## Zn2AuZr (F-43m), Cd(Zn) defect (next to 4 Au and 4 Zn), 1 in 16
BEEF-vdW results
DOS within ~0.4 eV of EF: 0.362 states/eV per atom

## Ni9TiZr2 (P4/mmm), V(Zr)^{×} defect, 48-atom cell
r²SCAN results
remark: doubtful: the average over energy may be far from the value at the Fermi level itself, and can even change the other way
DOS within ~0.4 eV of EF: 0.617 states/eV per atom

## RhScSi3 (Cmmm)
HSE results
DOS within ~0.4 eV of EF: 0.315 states/eV per atom

## TaZrHfS6 (P312), Ta(i)^{×} defect, 27-atom cell
LDA results
DOS within ~0.4 eV of EF: 0.370 states/eV per atom

## (010)-oriented MnP-type nickel germanide surface, 3.4 Å film
GGA-PBEsol results
DOS within ~0.4 eV of EF: 0.697 states/eV per atom

## Ti5ZnGa2 (C2/m), Hg substituting for Zn, 1 in 4
SOGGA results
DOS within ~0.4 eV of EF: 1.007 states/eV per atom

## Pt2MnZr (P4/mmm), Mn(Pt)^{×} defect, 32-atom cell
r²SCAN results
DOS within ~0.4 eV of EF: 0.540 states/eV per atom
spin polarisation near the Fermi level: -67.61 %
total magnetic moment per cell: 26.62 Bohr magnetons
maximum local spin moment: 3.626 Bohr magnetons

## kingstonite (Rh3S4), Rh(S)^{×} defect (site 2 of 4), 42-atom cell
HSE results
DOS within ~0.4 eV of EF: 0.194 states/eV per atom

## CuAg2 (P4/nmm), Pd(Ag) defect (13-fold site), 1 in 16
r2SCAN+SOC results
DOS within ~0.4 eV of EF: 0.278 states/eV per atom

## Ni7As2Te (I4/mmm)
r2SCAN+SOC results
DOS within ~0.4 eV of EF: 0.700 states/eV per atom

## Zn2AgZr (P4/mmm), Zn(Zr)^{×} defect, 32-atom cell
HSE results
DOS within ~0.4 eV of EF: 0.412 states/eV per atom

## ZrTi3Fe4 (P4/mmm), neutral Fe vacancy, 32-atom cell
HSEsol results
DOS within ~0.4 eV of EF: 0.204 states/eV per atom

## NbMo2RuN4 (P3m1), neutral Nb vacancy, 32-atom cell
revTPSS results
DOS within ~0.4 eV of EF: 0.531 states/eV per atom

## CuPdHf6 (C2/m)
r²SCAN results
DOS within ~0.4 eV of EF: 0.857 states/eV per atom

## NiPdY4 (C2/c)
HSE results
DOS within ~0.4 eV of EF: 0.904 states/eV per atom

## AlCr6P (Pm-3)
BEEF-vdW results
DOS within ~0.4 eV of EF: 0.729 states/eV per atom

## Al3IrTi (Pm-3m)
LDA results
DOS within ~0.4 eV of EF: 0.936 states/eV per atom
maximum local spin moment: 0.000 Bohr magnetons

## InTlCo3O8 (Cm)
r2SCAN+rVV10 results
DOS within ~0.4 eV of EF: 0.515 states/eV per atom
spin polarisation near the Fermi level: -43.81 %
maximum local spin moment: 0.321 Bohr magnetons
alloy formation enthalpy from the C2/m parent compounds Co3In2O8 and Co3Tl2O8: 4.594 meV atom⁻¹

## Pt3Fe (P4/mmm), Pd(Pt) defect (site 1 of 2), 1 in 24
GGA-PBEsol results
DOS within ~0.4 eV of EF: 0.930 states/eV per atom
total magnetic moment per cell: 0.000 Bohr magnetons
maximum local spin moment: 3.308 Bohr magnetons

## In4Sc4Y5 (P-1), Hf(Sc) defect, 1 in 8
mBEEF results
DOS within ~0.4 eV of EF: 0.947 states/eV per atom

## CaIrO3 (P6322), V substituting for Ir, 1 in 6
LDA results
DOS within ~0.4 eV of EF: 0.402 states/eV per atom

## Zr4CN (I4_1md)
v2-sregTM results
DOS within ~0.4 eV of EF: 0.596 states/eV per atom

## InSnSb (P3m1), Mg substituting for In, 1 in 9
optB88-vdW results
DOS within ~0.4 eV of EF: 0.437 states/eV per atom

## PtRu2W (P4/mmm), Ru(Pt)^{×} defect, 32-atom cell
GGA-PBEsol results
DOS within ~0.4 eV of EF: 0.614 states/eV per atom